{"formula": "α-cristobalite SiO2(101) surface with 4.9 single silanols/nm²", "case": "etch step (*CH2)(*O)2SiF + HCl(g) → (*CH2)(*O)SiClF + *OH (HCl breaking the Si-O back bond; CH2 in place of one of the site's O neighbours), cell area 1.63 nm²", "xc": "r²SCAN+rVV10", "remark": "so low a frequency is only rough", "TS imaginary frequency (lower bound) [cm-1]": 122}
{"formula": "Ge(110):H (1 H per top Ge)", "case": "etch step (*Ge)(*GeH)2GeH + HF(g) + HF(g) → (*Ge)(*GeH)2GeF + HF(g) + H2(g) (HF replacing H, with a second HF as the proton's relay), cell area 1.36 nm²", "xc": "r²SCAN+rVV10", "TS imaginary frequency (lower bound) [cm-1]": 746}
{"formula": "β-Si3N4(0001) slab capped with 6.0 NH2/nm² and 6.0 NH/nm²", "case": "etch step (*N)2(*NH)Sn(NH2) + HCl(g) → (*N)2(*NH)SnCl + NH3(g) (HCl replacing NH2; Sn in place of the reacting Si atom), cell area 1.50 nm²", "xc": "r²SCAN+rVV10", "remark": "the saddle covers only a later part of the step; so low a frequency is only rough", "TS imaginary frequency (lower bound) [cm-1]": 93}
{"formula": "Si(111), with one H on each top Si atom", "case": "etch step (*Si)SiH2Cl → *SiCl + SiH2(g) (SiH2 leaving), 1.15 nm² cell", "xc": "r²SCAN+rVV10", "remark": "the saddle covers only part of the step; the saddle may be that of another motion; so low a frequency is only rough", "TS imaginary frequency (lower bound) [cm-1]": 52}
{"formula": "Si0.5Ge0.5(100)-(2×1), with one H on each dimer atom", "case": "etch step (*Ge)2(*SiH)GeH + H2O(g) + H2O(g) → (*Ge)2(*SiH)Ge(OH) + H2(g) + H2O(g) (H2O replacing H, with a second H2O as the proton's relay), 1.22 nm² cell", "xc": "r²SCAN+rVV10", "remark": "one random arrangement of the alloy", "lower bound on the magnitude of the transition-state imaginary frequency [cm-1]": 1193}